Calculated properties

bare cubic TaN(100), distorted, full inhibitor layer of aniline (bound by aniline → C6H6N* + ½ H2), 1.54 nm² cell, 3.9 molecules per nm²
functional: r2SCAN+rVV10
remark: this method missed its lab check on layers' densities and losses; its electronic state is in doubt
mean reaction energy per molecule: -1.98 eV

clean (110) surface of tantalum, full inhibitor layer of butanethiol (bound by BuSH → C4H9S* + ½ H2), 1.23 nm² cell, 5.7 molecules per nm²
functional: rev-vdW-DF2//r2SCAN+rVV10
remark: r2SCAN+rVV10 missed its lab check on layers' densities and losses
mean reaction energy per molecule: -2.69 eV

disordered RuO2 on Ru(0001) with an OH density of 3.8 nm⁻² (ruthenium native-oxide model), full inhibitor layer of butylphosphonic acid (bound by BuPO3H2 + OH* → PC4H10O3* + H2O), 1.57 nm² cell, 3.8 molecules per nm²
functional: r2SCAN+rVV10
remark: this method missed its lab check on layers' densities and losses; one patch of a glass that a learned potential made; sensitive to the site
mean reaction energy per molecule: -1.15 eV

clean TiN(100), full inhibitor layer of 1,3-diisopropylimidazol-2-ylidene (bound by IiPr → C9H15N2* + ½ H2), 1.78 nm² cell, 1.7 molecules per nm²
functional: r2SCAN+rVV10
remark: this method missed its lab check on layers' densities and losses; its electronic state is in doubt
mean reaction energy per molecule: -1.57 eV

clean (0001) surface of ruthenium, full inhibitor layer of octylphosphonic acid (bound by OctPO3H2 → PC8H18O3* + ½ H2), 1.57 nm² cell, 5.7 molecules per nm²
functional: RPBE//r2SCAN+rVV10
remark: r2SCAN+rVV10 missed its lab check on layers' densities and losses
mean reaction energy per molecule: 0.50 eV

a-HfO2 with an OH site density of 6.7 sites/nm², full inhibitor layer of dichlorodimethylsilane (bound by SiMe2Cl2 + H* → SiC2H6Cl* + HCl), 1.19 nm² cell, 3.3 molecules per nm²
functional: optB88-vdW//r2SCAN+rVV10
remark: r2SCAN+rVV10 missed its lab check on layers' densities and losses; one patch of a glass that a learned potential made
mean reaction energy per molecule: -0.45 eV

bare W2N(001) isostructural with tetragonal β-Mo2N, full inhibitor layer of (dimethylamino)trimethylsilane (bound by SiMe3(NMe2) → SiC5H14N* + ½ H2), 1.46 nm² cell, 2.0 molecules per nm²
functional: RPBE//r2SCAN+rVV10
remark: r2SCAN+rVV10 missed its lab check on layers' densities and losses; its electronic state is in doubt; the slab has a lower form
mean reaction energy per molecule: 0.69 eV

clean (111) surface of copper, full inhibitor layer of CF3C2H4SH (bound by CF3C2H4SH → C3H4SF3* + ½ H2), 1.48 nm² cell, 6.1 molecules per nm²
functional: rev-vdW-DF2//r2SCAN+rVV10
remark: r2SCAN+rVV10 missed its lab check on layers' densities and losses
mean reaction energy per molecule: -1.08 eV

GaN(0001), with OH on three in four of the top Ga atoms and H2O on the rest, full inhibitor layer of aniline (bound by aniline + OH* → C6H6N* + H2O), 1.05 nm² cell, 2.9 molecules per nm²
functional: rev-vdW-DF2//r2SCAN+rVV10
remark: r2SCAN+rVV10 missed its lab check on layers' densities and losses; sensitive to the site; some protons have moved; the slab has a lower form; this layer may not form
mean reaction energy per molecule: 0.12 eV

clean (111) surface of rhodium, full inhibitor layer of (dimethylamino)trimethylsilane (bound by SiMe3(NMe2) → SiC5H14N* + ½ H2), 0.99 nm² cell, 2.0 molecules per nm²
functional: rev-vdW-DF2//r2SCAN+rVV10
remark: r2SCAN+rVV10 missed its lab check on layers' densities and losses; its electronic state is in doubt
mean reaction energy per molecule: -0.60 eV

clean (110) surface of molybdenum, full inhibitor layer of pinacolborane (bound by HBpin → BC6H12O2* + ½ H2), 1.54 nm² cell, 2.6 molecules per nm²
functional: RPBE//r2SCAN+rVV10
remark: r2SCAN+rVV10 missed its lab check on layers' densities and losses
mean reaction energy per molecule: 0.26 eV

Si0.5Ge0.5(100) with Si-OH and Ge-H on every dimer, zigzagging between the two sides of the row, full inhibitor layer of butanethiol (bound by BuSH → C4H9S* + H*, opening a bond of the surface), 1.22 nm² cell, 1.6 molecules per nm²
functional: ωB97M-V//r2SCAN+rVV10
remark: r2SCAN+rVV10 missed its lab check on layers' densities and losses; one more molecule would fit; this layer may not form
mean reaction energy per molecule: -1.10 eV